Calculated properties

We ran r2SCAN on Na2Sc5AlSn2O2 in I4/mmm, #139 and found that its bulk modulus K is 55 GPa.

We ran r2SCAN on Pb2Y2O7 in Fd-3m and found that its density is 7.71 g/cm³, its formation energy with respect to competing phases is -35 meV/atom and its cohesive energy is 5.39 eV/atom.

We ran r²SCAN+rVV10 on Sc5Te6Se2 in C2/m, #12 and found that its formation energy per atom is -1.45 eV/atom.

We ran r2SCAN on HfZr3Sn4O12 in Pc, #7 and found that its computed minimum direct band gap is 1.62 eV.